{"compound": "Ca4P2O(001)/hexagonal MoS2(0001) stack", "method": "r2SCAN+rVV10 with HSE06 band edges", "VBO (Ca4P2O − MoS2) [eV]": 0.487, "CBO (Ca4P2O − MoS2) [eV]": 1.08}
{"compound": "P63/mmc BaAgP(0001) on F-43m GaAs(111)B", "method": "r2SCAN+rVV10 with HSE06 band edges", "VBO (BaAgP − GaAs) [eV]": 0.401, "CBO (BaAgP − GaAs) [eV]": -0.169}
{"compound": "YSF(10-10)/tetragonal BaTiO3(110) stack", "method": "r2SCAN+rVV10 with HSE06 band edges", "VBO (YSF − BaTiO3) [eV]": 1.65, "CBO (YSF − BaTiO3) [eV]": 1.90}
{"compound": "GaSb(111)A/WSe2(0001) stack", "method": "r2SCAN+rVV10 with HSE06 band edges", "VBO (GaSb − WSe2) [eV]": 1.06, "CBO (GaSb − WSe2) [eV]": 0.255}